Calculated properties

Formula  Symmetry  Case  Theory  Result
CsLu$_2$CuTeSe$_3$  P3m1  neutral Te vacancy (V$_{\mathrm{Te}}$), Te-rich  r2SCAN+rVV10  formation energy 2.59 eV
TaOsIrZn  F$\bar{4}$3m  -  DFT (r2SCAN)  bulk modulus 279 GPa
Ge$_3$N$_4$  I$\bar{4}$3d  -  hybrid DFT (HSE06)  volume 11.2 Å³/atom
CuCrO$_4$  Cmcm  -  r2SCAN+rVV10  shear modulus 43 GPa; Young's modulus 112 GPa
NaBiS$_2$  I4$_1$/amd  -  G₀W₀@r2SCAN (with r2SCAN's spin-orbit coupling added)  calculated least direct gap by G0W0 with spin-orbit coupling 0.50 eV; calculated excess of the least direct gap over the band gap by G0W0 with spin-orbit coupling 0.00 eV
beta-SeO$_2$  -  -  G0W0 with spin-orbit coupling  calculated band gap 5.91 eV
CaZr20Nb6N27  Fm-3m  -  DFT (PBEsol)  magnetic moment 0.00 μB/atom
Zn$_2$SbN$_3$  Cc  (010) facet  r2SCAN+rVV10  surface energy 1.82 J/m2